Calculated properties

a free-standing (-111) film of 5 cation layers cut from monoclinic (P21/c) ZrO2, with 1 HCl taken up on each face per 44 Å² cell | one-shot HSE06 on r2SCAN+rVV10 orbitals and geometries (remark: not checked against measurements; sensitive to the arrangement of H; the k-mesh can miss a band edge) | energy from the valence band maximum to the vacuum level (average of both surfaces): 7.93 eV | mean electron affinity of the two faces: 2.70 eV | computed band gap (counting any surface states): 5.23 eV
slab model of the monoclinic HfO₂ (-111) surface (P21/c, free-standing, 5 cation layers), bare 2×1 slab | one-shot HSE06 on r2SCAN+rVV10 orbitals and geometries (remark: not checked against measurements; the k-mesh can miss a band edge) | energy from the valence band maximum to the vacuum level (average of both surfaces): 7.60 eV | mean electron affinity of the two faces: 2.16 eV | computed band gap (counting any surface states): 5.44 eV
freestanding (111)-oriented Hf₀.₅Zr₀.₅O₂ thin film 5 cation layers thick, cut from the ferroelectric orthorhombic Pca2_1 phase, polar c axis, layer-by-layer Hf/Zr ordering, coverage of 2 H₂O on each face with 1 H⁺ relocated from the positive to the negative face, both per 45 Å² | one-shot HSE06 on r2SCAN+rVV10 orbitals and geometries (remark: this method missed its lab check; sensitive to the arrangement of H; the k-mesh can miss a band edge) | depth of the bulk valence band maximum below the vacuum level of the positive polar face: 6.95 eV | ionisation energy from the bulk band edge (polarisation's negative face): 7.01 eV
a free-standing (100) film of 6 cation layers cut from β (C2/m) Ga2O3, indexed on a 12.2 × 3.0 × 5.8 Å cell, at +2% biaxial strain, bare | one-shot HSE06 on r2SCAN+rVV10 orbitals and geometries (remark: this method missed its lab check; the k-mesh can miss a band edge) | mean bulk-based ionization potential (IP) of the top and bottom surfaces: 8.09 eV
a free-standing (100) film of 6 cation layers cut from rutile (P42/mnm) TiO2, 2×2 cell, with 3 NH3 taken up on each face per 54 Å² cell | one-shot HSE06 on r2SCAN+rVV10 orbitals and geometries (remark: this method missed its lab check; sensitive to the arrangement of H; the k-mesh can miss a band edge) | mean bulk-based ionization potential (IP) of the top and bottom surfaces: 5.53 eV
free-standing (100) film of 4 cation layers cut from body-centred tetragonal (P42/mnm) AlN, Miller indices referred to a 5.3 × 5.3 × 3.1 Å cell, clean surface | HSE06 on r2SCAN+rVV10 geometries (remark: this method missed its lab check; the k-mesh can miss a band edge) | mean bulk-based ionization potential (IP) of the top and bottom surfaces: 6.62 eV
freestanding GaN thin film with (10-10) orientation and 6 cation layers derived from the wurtzite structure (P63mc), 2×1 supercell, 3 HF adsorbed on each surface per 33 Å² cell | one-shot HSE06 on r2SCAN+rVV10 orbitals and geometries (remark: this method missed its lab check; some molecules are loosely bound and turn easily; sensitive to the arrangement of H; the k-mesh can miss a band edge) | mean bulk-based ionization potential (IP) of the top and bottom surfaces: 8.71 eV
freestanding ZnO thin film with (0001) orientation and 3 cation layers derived from the wurtzite structure (P63mc), 2×2 lateral cell of 36 Å², positive face decorated with OH⁻ and negative face with H⁺, 2 per face per cell | HSE06 on r2SCAN+rVV10 geometries (remark: not checked against measurements; sensitive to the arrangement of H; the k-mesh can miss a band edge) | IP of the P+ surface: 4.93 eV | ionization energy of the negative polar surface: 5.87 eV | EA (positive polar face): 2.05 eV | EA (negative polar face): 2.99 eV | computed band gap (counting any surface states): 2.88 eV